DFT results

- Mg in place of one Ru atom 2.3 Å below the Ru(10-11) surface: rev-vdW-DF2 z(Mg) − z(top atoms of clean surface) -2.31 angstrom, off-centre displacement of the magnesium atom 0.03 angstrom, Mg–Ru nearest-neighbour distance 2.65 angstrom, q_Bader(Mg) 1.51 e, maximum host-atom displacement Δr_max 0.09 angstrom